At the r2SCAN level, Cu3Te4 [C2/m, no. 12] shows a real dielectric function ε_1(633 nm) of -16 and an absorptive part ε_2 of the complex permittivity for 633 nm light of 7.8.

According to r2SCAN, Ga4MgSr5 [P4/mmm, no. 123] has a real dielectric function ε_1(633 nm) of -8.1 and an absorptive part ε_2 of the complex permittivity for 633 nm light of 11.

At the r2SCAN level, AgCu5Zn6 [Cmmm, no. 65] shows a real dielectric function ε_1(633 nm) of -11 and an absorptive part ε_2 of the complex permittivity for 633 nm light of 3.0.

According to r2SCAN, BCa2GePd6 [R-3m, no. 166] has a real dielectric function ε_1(633 nm) of 0.43 and an absorptive part ε_2 of the complex permittivity for 633 nm light of 20.

According to r2SCAN, Sr2IrZn2 [C2/m] has a real dielectric function ε_1(633 nm) of -0.85 and an absorptive part ε_2 of the complex permittivity for 633 nm light of 13.

According to r2SCAN, Mn4Nb3Ta [P4/mmm, no. 123] has a real dielectric function ε_1(633 nm) of 21 and an absorptive part ε_2 of the complex permittivity for 633 nm light of 44.

At the r2SCAN level, TaW3 [R-3m] shows a real dielectric function ε_1(633 nm) of -3.1 and an absorptive part ε_2 of the complex permittivity for 633 nm light of 25.

According to r2SCAN, Hf3Pd2Al7 [R-3m] has a real dielectric function ε_1(633 nm) of 5.9 and an absorptive part ε_2 of the complex permittivity for 633 nm light of 26.

At the r2SCAN level, Mo4Ir5Zn [P4/mmm] shows a real dielectric function ε_1(633 nm) of 1.4 and an absorptive part ε_2 of the complex permittivity for 633 nm light of 36.

At the r2SCAN level, AsNi2PRh2 [P4mm, no. 99] shows a real dielectric function ε_1(633 nm) of 7.4 and an absorptive part ε_2 of the complex permittivity for 633 nm light of 24.

At the r2SCAN+rVV10 level, La2Se3Sr [Immm, no. 71] shows a real dielectric function ε_1(633 nm) of 0.81 and an absorptive part ε_2 of the complex permittivity for 633 nm light of 3.6.

At the r2SCAN level, CuGaIrZn [F-43m, no. 216] shows a real dielectric function ε_1(633 nm) of -7.4 and an absorptive part ε_2 of the complex permittivity for 633 nm light of 8.7.